Calculated properties

wurtzite GaN (space group P63mc), B on Ga's site next to interstitial Be, charge +2, Cs symmetry
functional: RPBE at r2SCAN's lattice
smallest bond length r(B–N) at the defect centre: 1.460 Å
smallest bond length r(Be–N) at the defect centre: 1.646 Å

BN (space group F-43m), B_i defect, orthorhombic C_2v center, charge q = 0
functional: HSE06 at r2SCAN's lattice
boron–nitrogen bond distance in the defect center: 1.274 Å